Q: What does DFT (r2SCAN) give for CrPd6Ag (P4/mmm)?
A: The average QTAIM atomic volume of Cr is 10.5 Å³, the average QTAIM atomic volume of Pd is 15.9 Å³ and the average QTAIM atomic volume of Ag is 15.0 Å³.